{"compound": "isolated Nb adatom on C40-type NbSi2(10-11) with Si termination", "system": "terminating atoms displaced, lowest energy found at the periodicity of the truncated bulk", "method": "DFT (r2SCAN)", "remark": "this method missed its lab check on pure metals' adatoms; its lowest form is Nb on Si's site plus Si adatom; a lower path may exist; uses lower magnetic states in which it wasn't relaxed; this form of the face wouldn't be stable in equilibrium", "Em (∥ [010]) [eV]": 1.34, "diffusion activation energy Q = E_f + Em along [010], stoichiometric crystal at 300 °C [eV]": 2.41, "migration energy in the [010] direction referenced to the lowest metastable state on the path [eV]": 1.29, "transition state energy ETS along [010] with the unreconstructed defect as the energy zero [eV]": 1.19, "migration barrier across [010] [eV]": 1.87, "diffusion activation energy Q = E_f + Em across [010], stoichiometric crystal at 300 °C [eV]": 2.94}
{"compound": "the gas-phase dissociative electron attachment e⁻ + AsH2I → AsHI⁻ + H", "method": "r2SCAN-D4//ωB97X-D3(BJ)", "remark": "not checked against measurements", "thermochemical threshold at 0 K [eV]": 1.22}
{"compound": "HF/GaN(10-10) (3.0 molecules nm⁻² adsorbed on the clean surface)", "system": "removal of one surface atom as GaF3(g), cell area 0.99 nm²", "method": "RPBE//r2SCAN+rVV10", "remark": "not checked against measurements; an upper bound", "removal energy of the most easily removed site found, with surface species providing any ligands [eV]": 5.25}
{"compound": "the gas-phase ion-pair formation e⁻ + AuH → Au⁺ + H⁻ + e⁻", "method": "CCSD(T)//ωB97X-D3(BJ)", "remark": "not checked against measurements", "thermochemical threshold at 0 K [eV]": 11.54}
{"compound": "quartz (SiO2)", "space_group": "P3_221, no. 154", "system": "carbon in an interstitial position, q = -1, point group C1", "method": "HSE06 at r2SCAN's lattice", "C–O bond length at the defect [Å]": 1.332}
{"compound": "one W atom on free-standing monolayer 1H-MoS2 with one Mo vacancy", "method": "RPBE on r2SCAN+rVV10 geometries", "remark": "the same calculation in r2SCAN+rVV10 missed its lab check", "E_ads at the most favorable site, referenced to the isolated atom, positive for binding [eV]": 14.47, "energy at the most stable site relative to an adatom on the pristine sheet [eV]": -13.16}
{"compound": "CoSi2", "system": "type-B ledge (close-packed, with a triangular microfacet as its riser) on the (111)-oriented surface, Si atom with 8 neighbours inside a radius of 2.76 Å, unreconstructed fluorite lattice, single-height step modelled by a stepped (331) surface, terraces 7.6 Å across capped by a whole Si-Co-Si triple layer, third most favourable edge in PBEsol with chemical potentials halfway between their limits, 4-coordinate Co as its most undercoordinated atom, 1 Si atom missing per repeat compared with the bulk and terraces", "method": "DFT-PBEsol", "atomic shift from the bulk-truncated position perpendicular to the vicinal plane (positive toward the vacuum) [Å]": -0.10, "average bond length change relative to bulk [%]": -1.9}
{"compound": "reaction Rh(MeCp)(chd)* + O* → Rh(cyclo[CH2CHCHCHCHCH])(MeCp)* + OH* on Rh(111)", "system": "chd: 1,3-cyclohexadiene", "method": "r2SCAN+rVV10//rev-vdW-DF2", "remark": "the same calculation in rev-vdW-DF2 missed its lab check; the slab's lower magnetic state isn't used", "activation energy relative to the separately adsorbed reactants [eV]": 1.33}
{"compound": "single In atom on freestanding monolayer 1H-MoS2 with a V_Mo defect", "method": "RPBE on r2SCAN+rVV10 geometries", "remark": "not checked against measurements; a trap on the path costs more to leave; leaving the opening costs more", "Eb for penetration through the sheet, from the landing site [eV]": 0.11}
{"compound": "gas-phase dissociative electron attachment e⁻ + NEtMe → MeN=CH2 + CH3⁻", "system": "parent molecule: ethylmethylaminyl radical", "method": "r2SCAN-D4//ωB97X-D3(BJ)", "remark": "not checked against measurements", "thermochemical threshold at 0 K [eV]": 1.19}
{"compound": "polar Pca2₁ Hf0.5Zr0.5O2 containing La on 12.5% of cation sites together with compensating O-site vacancies on 3.12% of O sites", "system": "single-domain (111) epitaxial film at +2% in-plane biaxial strain, single Hf14Zr14La4O62 SQS, 1 ∥ long axis, 3 ∥ polarization defined relative to the fluorite phase", "method": "DFT-PBEsol", "remark": "not checked against measurements; the polar phase is strongly distorted", "elastic stiffness coefficient c44 (Voigt notation) [GPa]": 63, "elastic stiffness coefficient c55 (Voigt notation) [GPa]": 42, "elastic stiffness coefficient c66 (Voigt notation) [GPa]": 62}
{"compound": "gaseous CoCp(CO)2⁺", "system": "doublet, cation of: dicarbonyl(cyclopentadienyl)cobalt", "method": "ωB97X-D3(BJ)", "smallest cobalt–carbon internuclear separation (central atom to ligand) [Å]": 1.862, "maximum centre-to-ligand Co–C distance [Å]": 2.141, "bond angle ∠(C–Co–C) [degrees]": 100, "carbon–cobalt–cyclopentadienyl angle [degrees]": 126}
{"compound": "displacement of H2O from [Cr(H2O)6]³⁺ by C3H4N2 to form [Cr(C3H4N2)(H2O)5]³⁺ in aqueous solution", "system": "ligand, in any protonation state: pyrazole", "method": "ωB97M-V/C-PCM//B3LYP-D4 with no outer waters", "remark": "the same calculation in ωB97M-V/SMD missed its lab check", "log10 of the stability constant at 25 °C": 6.8}
{"compound": "cubic HfN", "space_group": "Fm-3m, no. 225", "system": "silver-for-hafnium substitution, chemical potentials bounded by the elemental phases or spontaneous vacancy formation, competing compounds not considered", "method": "optB86b-vdW on r2SCAN geometries", "remark": "not checked against measurements", "Ag impurity formation energy in the Hf-rich limit, referenced to bulk Ag [eV]": 4.28, "Ag impurity formation energy in the N-rich limit, referenced to bulk Ag [eV]": 2.62}
{"compound": "a Ga dangling bond (backed by three As) near the interface of HfO2 on GaAs(110)", "system": "1.0 Å into the GaAs from interface 2, the lower (110) face of GaAs against HfO2, total charge +1, reaction: Ga-H + H on an anion → bare Ga + H2", "method": "HISS", "remark": "one path at one site in one model; the reactants have a lower arrangement; not checked against measurements", "energy of the initial structure minus the summed energies of a lone neutral dangling bond, a gas-phase H2 molecule and a hole at the GaAs VB maximum [eV]": -0.77}
{"compound": "O2 adsorbed on the clean α-Al2O3(0001) surface", "system": "adsorbed as the whole molecule, 0.73 per square nanometre", "method": "r2SCAN+rVV10", "length of the shortest adsorbate-to-surface O-Al bond [Å]": 2.15, "largest O-O bond length change, adsorbed minus free molecule [Å]": 0.003}
{"compound": "Mo_i in amorphous Ti38B25N37", "system": "inserted into the largest voids, then relaxed, average over sites", "method": "PBEsol on r2SCAN geometries", "remark": "the same calculation in r2SCAN missed its lab check; a learned potential made the glass; the glass settled further at some sites; single hops understate the barrier to diffusion", "Em of the easiest single hop [eV]": 2.43, "solution energy at the easiest hop's saddle against bulk Mo [eV]": 2.29}
{"compound": "reaction ZrOF2(g) + e⁻ → ZrOF(g) + F⁻(g)", "method": "B2GP-PLYP-D3(BJ)//ωB97X-D3(BJ)", "remark": "not checked against measurements", "thermochemical threshold at 0 K [eV]": 3.10}
{"compound": "amorphous 1:2:1 indium-gallium-zinc oxide", "system": "O atom (bonded to 1 In, 1 Ga and 1 Zn; 3.09 Å from the defect) at an O vacancy holding one H (charge -1; as H on metal; the missing O was bonded to 3 Ga; nearest metals Ga at 1.4 Å, Zn at 2.0 Å, Ga at 2.3 Å, Zn at 3.0 Å and Ga at 3.2 Å)", "method": "DFT (r2SCAN)", "remark": "not checked against measurements; a learned potential made the glass; metals trap two of the electrons, and in HSE06 such forms are almost never as stable as charge +1; without the cell's charged background, about 0.2 eV higher per unit of positive charge; with the core hole its sign may differ", "initial-state O 1s core-level binding energy shift relative to the O average in the defect-free film [eV]": -0.36, "O 1s BE shift (initial state only, same atom, defective minus pristine) [eV]": 0.12}
{"compound": "5-layer stack of BN in Ab Bc Ca Ab Ba stacking", "system": "atomic planes listed from the bottom, A/B/C for anions and a/b/c for cations", "method": "rev-vdW-DF2", "remark": "not checked against measurements", "in-plane lattice parameter a constrained to the monolayer value [Å]": 2.509, "interlayer E_bind (per interface) [meV/Å²]": 21.25, "potential step (top vacuum minus bottom vacuum) [mV]": 421.2, "out-of-plane 2D polarization (positive upward) [pC/m]": 3.729}
{"compound": "In-Ga-O in the amorphous phase (In:Ga at. ratio 1:5)", "system": "O atom (neighbours Ga at 1.86 Å (which has 4 O), Ga at 1.90 Å (4 O), In at 2.10 Å (5 O); 2.21 Å from the defect) at an O vacancy holding one H (charge +1; as H on metal; the missing O was bonded to 3 Ga; nearest metals Ga at 1.9 Å, Ga at 2.1 Å, Ga at 2.3 Å, In at 3.0 Å and Ga at 3.4 Å)", "method": "DFT (r2SCAN)", "remark": "not checked against measurements; a learned potential made the glass; without the cell's charged background, about 0.2 eV higher per unit of positive charge; with the core hole its sign may differ", "initial-state O 1s core-level binding energy shift relative to the O average in the defect-free film [eV]": 0.70, "O 1s BE shift (initial state only, same atom, defective minus pristine) [eV]": 0.68}
{"compound": "dissociation of adsorbed CH3CHCH into adsorbed CH3CCH and adsorbed H on the Si-terminated (021) surface of C49-TiSi2 (indexed with a < c < b)", "method": "optB88-vdW//rev-vdW-DF2", "remark": "not checked against measurements", "ΔE of reaction with adsorbates at infinite separation [eV]": 0.30}
{"compound": "the reaction Al(CH3)3Cl* + RuCl(CO)3* → Ru(CH3)Cl(CO)3* + Al(CH3)2Cl* on Ru(0001)", "method": "optB88-vdW//rev-vdW-DF2", "remark": "this method puts whole depositions too far uphill; a bond is so stretched that an adsorbate may be little more than its pieces", "ΔE of reaction with adsorbates at infinite separation [eV]": 0.83}
{"compound": "clean RuAl(110)", "system": "S atom (bonded to H and C, and to 2 Ru of the surface) of intact adsorbed MeSH, adsorbate coverage of 1.00 per nm²", "method": "r2SCAN on r2SCAN+rVV10 geometries", "remark": "at best metastable, as a reacted form is lower", "initial-state Bader charge of S (no core hole) [e]": -0.08, "q_Bader(S) with the core hole (hole charge included) [e]": -0.28, "Bader electrons gained by the adsorbate upon core-hole creation (overestimates the charge transfer)": 0.83}